Within PET-OMat-S (machine-learned potential), MoNbN2 in P-3m1 (+1.6% biaxial strain parallel to (0001), zero out-of-plane strain) is found to have an energy relative to the unstrained structure of 10.96 meV per atom and an average in-plane stress (tensile positive) of 10.06 GPa. Within optB86b-vdW, HgSiN2 in P-6m2 is found to have an average DOS within approximately ±0.2 eV of the Fermi level of 0.460 states/eV per atom and an average Fermi velocity of 3.971 10⁵ m/s. wurtzite AgBr was studied in PBEsol, where its D_calc equals 5.399 g cm⁻³, its mean nearest-neighbour distance equals 2.654 Å, its lattice parameter along the a axis equals 4.356 Å, its unit-cell parameter c equals 7.029 Å and its ⟨dNN⟩ (Br site, 4-fold coordination) equals 2.657 Å. As measured, AgBr (cubic, Fm-3m) has a density of 6473 kg/m³ (293 K). CrAgCsO3 in C2/c was studied in PBE+U, where its magnetic moment per atom equals 0.00 μB per atom.